{"formula": "Cs2HfCl4Br2", "sg": "No. 139", "xc": "r2SCAN+rVV10", "remark": "doubtful", "hole eff. mass (directional harmonic avg.) [m0]": 1.385}